Simulation summary

| compound | system | functional | remark | EB of occupied level 8 (numbered from the HOMO, degenerate levels grouped) [eV] | EB of occupied level 9 (numbered from the HOMO, degenerate levels grouped) [eV] | EB of occupied level 10 (numbered from the HOMO, degenerate levels grouped) [eV] |
|---|---|---|---|---|---|---|
| gaseous GaHI2 | name: hydridodiiodogallium | G0W0@ωB97X-D3(BJ)//ωB97X-D3(BJ) | not checked against measurements | 20.9 | 21.6 | 27.5 |